DFT results

Within RPBE//rev-vdW-DF2, the reaction SiBr* + H* → HBr* + Si* on Si/Ti-terminated C54-TiSi2(131) (axes a < b < c) (remark: not checked against measurements) is found to have a ΔrE for separately adsorbed species of 0.08 eV.
interstitial H near the Si₃N₄/GaN interfaces on both polar faces (Ga-face (0001) GaN/amorphous Si₃N₄ interface 1, 5.0 Å on the a-Si₃N₄ side, bonded to 1 N in charge state +1, to 1 Si in charge state -1) was studied in HISS (remark: one site in one model; a metastable level in HSE06; the same calculation in HSE06 missed its lab check), where its Et − Ev (0/-1), GaN equals 1.77 eV.
Within r²SCAN molecular dynamics, the recoil ejection of HfCl from the surface of rearranged form of bare monoclinic HfO2(001), then modified (O replaced by 2 Cl: 2.8 per nm²) (kick along the outward normal to the group HfCl as a whole, which has 3 Hf-O and 1 Hf-Cl bonds to the surface and whose Hf lies 2.27 Å below the highest atom, 1.06 nm² cell at 0 K, one trajectory after a recoil of 12.06 eV, the departing fragment being the kicked atoms with any ligands that hung on them, less any that have broken away) (remark: may be off, as the trajectory didn't conserve energy well) is found to have a restoring force acting on the outgoing fragment, t = 238 fs of -0.06 eV/Å.
A Ga atom (bonded to 4 O; 2.82 Å from the defect) at interstitial H (charge -1; as a hydroxyl; nearest metals Ga at 2.5 Å, Ga at 2.6 Å, Ga at 2.8 Å, Ga at 3.0 Å and Ga at 3.2 Å) in amorphous In-Ga oxide (In:Ga = 1:5) was studied in r2SCAN (remark: not checked against measurements; a learned potential made the glass; metals trap two of the electrons, and in HSE06 such forms are almost never as stable as charge +1; includes a lasting rearrangement of the glass; without the cell's charged background, about 0.2 eV higher per unit of positive charge; with the core hole its sign may differ), where its Ga 1s XPS binding energy shift (initial-state approximation) referenced to the mean of all Ga sites in the defect-free film equals 0.26 eV and its initial-state Ga 1s core-level binding energy shift relative to the same atom in the defect-free structure equals -0.02 eV.
Within HSE06, the F-Cl pair (F_{O}–Cl_{O}) in alpha-Al₂O₃ (global-minimum configuration found for each charge state) (remark: the pair may not be bound; its two charges lie on unlike sites or axes; not checked against measurements) is found to have a transition level ε(2+/0) measured from the VBM of 6.83 eV, a pressure derivative of the (+2/0) level position above the valence-band maximum of 10 meV/GPa and a d[EC − ε(+2/0)]/dP of 42 meV/GPa.
one Zr atom on free-standing monolayer 1H-MoSe2 with a vacancy of one Mo and all its six Se neighbours was studied in r²SCAN+rVV10 (remark: not checked against measurements; the empty opening is metastable; leaving the opening costs more), where its activation energy for penetration of the sheet from its lowest-energy site equals 0.54 eV.
Within HSE06, the vacancy-Al pair (V_{O}–Al_{Zr}) in monoclinic ZrO₂ in P2₁/c (charge 0, spin 1/2, on the O site with 3 Zr at a mean 2.09 Å, about C1 symmetry, nucleus: Al with 5 O at 1.84 to 2.02 Å, part of the defect, 4.39 Å from the atom with the most spin) (remark: the isotropic part lacks core polarization) is found to have a smallest-magnitude principal component of A(²⁷Al) of 20.0 MHz, an intermediate-magnitude principal component of A(²⁷Al) of 20.1 MHz and a largest-magnitude principal component of A(²⁷Al) of 25.4 MHz.
A Si dangling bond (backed by two Si and one Ge, a centre of the Pb family) near the interface of SiO₂ on biaxially strained Si₀.₅Ge₀.₅(001) (in-plane lattice constant of Si) (0.9 Å into the Si0.5Ge0.5 from interface 1, total charge 0, reaction: Si• + HF → Si-F + H) was studied in r2SCAN (remark: one path at one site in one model; the released atom ends up bonded, not free; an end point may not be fully relaxed; more than one step, with one saddle converged; not checked against measurements), where its ETS − EIS equals 1.30 eV.
Within r²SCAN+rVV10//rev-vdW-DF2, the reaction Si₂H₆* → SiH₃SiH₂* + H* on Si-terminated CoSi₂(111) precovered with 2.7 (Cp) per nm² (A = 1.49 nm²) (remark: the same calculation in rev-vdW-DF2 missed its lab check on clean surfaces' barriers; the barrier may be far too high, as the path may not begin at the reactant's lowest pose; the layer rearranges into a higher form than its reference, and a lower one may exist; the search may have missed a lower arrangement of the layer; DFT didn't follow the whole path) is found to have a transition-state energy relative to the adsorbed reactant of 1.09 eV and an ETS relative to the gas-phase reactant of 0.72 eV.
Within LDA, wurtzite ZnS with Mg on 33.3% of the cation sites (stress-free, one quasi-random Zn32Mg16S48 cell, lowest unconstrained path found for polarization reversal in 48 formula units) (remark: not checked against measurements) is found to have a polarization switching barrier of 74.7 meV per formula unit.
The vacancy-P pair (V_{N}–P_{Si}) in β-Si₃N₄ in P6₃/m (N site surrounded by 3 Si atoms averaging 1.74 Å away, m_tot(q = +2) = 0 μB, m_tot(q = +1) = 1 μB) was studied in r²SCAN + one-dimensional multiphonon theory with HSE06 coupling (remark: one charge is never the lowest (negative U); one vibration describes it poorly; such values missed their lab check badly, and real capture can be far faster), where its direct NMP hole capture cross section, 300 K, charge state +1 equals 1.9e-19 cm².
MgZnO2 (Pmc21) with W on 6.25% of the Mg sites (1.3×10²¹ cm⁻³) (ordered alloy, periodic array of neutral dopants, at the undoped r2SCAN lattice, site symmetry m, no spin-orbit coupling) was studied in TASK on r²SCAN geometries (remark: not checked against measurements; another form is close in energy, and other methods may prefer it), where its calculated mean energy of the minority-spin W d level in the gap (above the valence band edge) equals 3.17 eV, its calculated bottom of the minority-spin W d level in the gap (above the valence band edge) equals 3.11 eV, its calculated top of the minority-spin W d level in the gap (above the valence band edge) equals 3.23 eV, its filling of the minority-spin W d level in the gap equals 100 % and its share on W of the minority-spin W d level in the gap equals 27 %.
The Ti-Si pair (Ti_{Hf}–Si_{Hf}) in hafnon (HfSiO₄) (charge -1, spin 1/2, about Cs symmetry, nucleus: O with 1 Si at 1.63 Å, 1 Ti at 1.97 Å and 1 Hf at 2.17 Å, 1.97 Å from the atom with the most spin) was studied in HSE06, where its ¹⁷O A-tensor eigenvalue of smallest magnitude equals 2.40 MHz, its oxygen-17 hyperfine interaction tensor eigenvalue with the middle absolute value equals 6.82 MHz, its principal component of A(¹⁷O) with the largest absolute value equals 9.56 MHz and its core contribution to the ¹⁷O Fermi contact term equals 0.23 MHz.
Within optB88-vdW//rev-vdW-DF2, the reaction Al(iPr-amd)(C2H5)2* → Al(iPr-amd)(C2H5)* + C2H5* on Al-terminated NiAl(100) (iPr-amd: N,N'-diisopropylacetamidinate) (remark: the same calculation in rev-vdW-DF2 missed its lab check; a bond is so stretched that an adsorbate may be little more than its pieces) is found to have a transition-state energy relative to the adsorbed reactant of 0.34 eV.
Within HSE06 on r²SCAN geometries, Al-site Cd at an a+c mixed threading dislocation (TMD) in AlN in P6₃mc (b = (1/3)⟨11-23⟩, u = [0001], gliding on (11̄00), lowest-energy core of those found, linear defect density 1/(10.0 Å)) (remark: the same calculation in r2SCAN missed its lab check in Si; may not be converged with the cell's size) is found to have a segregation energy to the dislocation with EF at VBM + 1.35 eV, sign chosen so that positive means attraction of 2.74 eV and a segregation energy to the dislocation with EF at VBM + 4.15 eV, sign chosen so that positive means attraction of 2.21 eV.
Within rev-vdW-DF2, TiI4 adsorbed on Al-terminated Al3Ti(110) precovered with 17.9 Ti per nm² (1.4 nm² cell) (remark: this method missed its lab check on clean surfaces; the program warned about an electronic state; it may split as it lands) is found to have a surface binding energy of the adsorbate, Eb (negative if bound) of -7.10 eV and a ΔE_ads relative to the clean surface (positive = weaker adsorption) of -4.66 eV.